Computed values

We ran GGA-PBE on cubic CsPbBr3 (Pm-3m) (under biaxial strain of +2% in the (111) plane, other dimensions fixed) and found that its mean in-plane stress, positive in tension is 0.732 GPa. We ran WC on zinc-blende ZnSe (F-43m) (-1% biaxial strain in the (111) plane) (remark: doubtful) and found that its mean in-plane stress, positive in tension is -1.433 GPa. We ran r²SCAN on WS3 (Pm-3m) (biaxial ε∥ = +1.5%, (001) plane) and found that its mean in-plane stress, positive in tension is 3.311 GPa. We ran GGA-PBEsol on NaLaSn2O6 (I-42m) (under biaxial strain of +2% in the (110) plane, other dimensions fixed) and found that its mean in-plane stress, positive in tension is 6.676 GPa. When MgZnO2 (R-3m) (biaxial ε∥ = +2%, (0001) plane) is calculated with revPBE+D3(BJ) (remark: doubtful), the mean in-plane stress, positive in tension is 6.425 GPa. When Hf2ZrNbO8 (Pmm2) (biaxial ε∥ = -2%, (001) plane) is calculated with GGA-PBEsol, the mean in-plane stress, positive in tension is -12.85 GPa. When KCdSb (P4/nmm) (biaxial ε∥ = +2%, (001) plane) is calculated with GGA-PBEsol, the mean in-plane stress, positive in tension is 0.967 GPa. When WMoO6 (Imma) (-1.5% biaxial strain in the (001) plane) is calculated with r²SCAN, the mean in-plane stress, positive in tension is -5.986 GPa. We ran GGA-PBE on orthorhombic perovskite BaPbO3 (biaxial ε∥ = +1.6%, (001) plane) and found that its mean in-plane stress, positive in tension is 2.588 GPa. We ran GGA-PBEsol on NiAg2Cu4 (I4mm) (-3% biaxial strain in the (001) plane) (remark: doubtful) and found that its mean in-plane stress, positive in tension is -1.726 GPa. We ran GGA-PBE on Ba2HgZnO4 (P2) (biaxial ε∥ = +3%, (100) plane) and found that its mean in-plane stress, positive in tension is 2.825 GPa. When IrRh2Al3 (C2/m) (biaxial ε∥ = -3.6%, (001) plane) is calculated with GGA-PBEsol, the mean in-plane stress, positive in tension is -19.03 GPa. We ran GGA-PBEsol on Mg3Ag13 (P4mm) (biaxial ε∥ = -3%, (001) plane) and found that its mean in-plane stress, positive in tension is -3.341 GPa. When Cu2AlGaO4 (P-3m1) (biaxial ε∥ = -3%, (0001) plane) is calculated with GGA-PBE (remark: doubtful), the mean in-plane stress, positive in tension is -9.791 GPa and the hole mass (harmonic mean over directions) is 1.793 m_e. When KCu2TaSe4 (Ama2) (biaxial ε∥ = +1%, (010) plane) is calculated with GGA-PBEsol (remark: doubtful), the mean in-plane stress, positive in tension is 0.530 GPa. When Hf3V2Se10 (P-3m1) (+3% biaxial strain in the (0001) plane, other dimensions held) is calculated with PBE+D3(BJ), the mean in-plane stress, positive in tension is 4.562 GPa. When SiGe (P63mc) (biaxial ε∥ = -4.5%, (11-20) plane) is calculated with GGA-PBEsol, the mean in-plane stress, positive in tension is -7.417 GPa. When Sn2Si3Ge5 (I-4m2) (biaxial ε∥ = -1.2%, (001) plane) is calculated with vdW-DF, the mean in-plane stress, positive in tension is -1.259 GPa. When CdPTe3 (C2/m) (biaxial ε∥ = -4.5%, (001) plane) is calculated with PBE+D3(BJ), the mean in-plane stress, positive in tension is -3.915 GPa. When In2AlAsSb2 (Imm2) (biaxial ε∥ = -3%, (001) plane) is calculated with LDA, the mean in-plane stress, positive in tension is -2.515 GPa. We ran GGA-PBEsol on TiWTe8 (P422) (biaxial ε∥ = +1.2%, (001) plane) and found that its mean in-plane stress, positive in tension is 1.192 GPa. When beta-tridymite SiO2 (P63/mmc) (biaxial ε∥ = +1.6%, (10-10) plane) is calculated with r²SCAN, the mean in-plane stress, positive in tension is 3.927 GPa. When zinc blende ZnS (biaxial ε∥ = -1%, (111) plane) is calculated with GGA-PBEsol (remark: doubtful), the mean in-plane stress, positive in tension is -1.806 GPa. When ScCu2GaO4 (P-3m1) (biaxial ε∥ = +3%, (0001) plane) is calculated with GGA-PBE, the mean in-plane stress, positive in tension is 6.100 GPa. When BaSrZr2O6 (Amm2) (+3.6% biaxial strain in the (001) plane) is calculated with GGA-PBEsol, the mean in-plane stress, positive in tension is 9.636 GPa. We ran LDA on CsCl-type CuZr (biaxial ε∥ = -1.5%, (111) plane) (remark: doubtful) and found that its mean in-plane stress, positive in tension is -3.053 GPa. We ran GGA-PBEsol on LuRuB (P-62m) (+2% biaxial strain in the (0001) plane, other dimensions held) and found that its mean in-plane stress, positive in tension is 7.572 GPa. When TaTe4 (P4/mcc) (biaxial ε∥ = -2.4%, (001) plane) is calculated with GGA-PBE, the mean in-plane stress, positive in tension is -2.460 GPa. When TiO2 (P3221) (under biaxial strain of +2.4% in the (0001) plane, other dimensions fixed) is calculated with GGA-PBE, the mean in-plane stress, positive in tension is 3.715 GPa. We ran GGA-PBE on W2MoO9 (Cmmm) (under biaxial strain of +2% in the (001) plane, other dimensions fixed) and found that its mean in-plane stress, positive in tension is 8.127 GPa. When HfSiO4 (Fmmm) (under biaxial strain of +2.4% in the (100) plane, other dimensions fixed) is calculated with GGA-PBEsol, the mean in-plane stress, positive in tension is 4.705 GPa. When SbIn2Bi3 (P-6m2) (biaxial ε∥ = +1.5%, (10-10) plane) is calculated with GGA-PBE, the mean in-plane stress, positive in tension is 0.500 GPa.